luzonite Ga₃AlAs₄, gallium-site zinc, an ordered alloy; r2SCAN; Bader charge of the Zn atom (defect charge -1): 0.58 e
Al₇BN₈ (space group Cm), zinc interstitial defect, an ordered alloy; r2SCAN (remark: the guest may have taken a host atom's site); Bader charge of the Zn atom (defect charge 0): 1.10 e
(100)-oriented δ-ZnCl₂ surface, top Zn atom (originally bonded to 4 Cl) carrying 1 tfac (the surface has 1 Cl fewer; tfac = trifluoroacetylacetonate), 1.82 nm² cell; r2SCAN+rVV10; Bader charge of the Zn atom: 1.24 e; total Bader charge of the ligands: -0.68 e; outward displacement of the Zn atom: -0.15 Å; length of the Zn atom's shortest bond to the surface: 2.25 Å; number of the Zn atom's remaining bonds to the surface: 3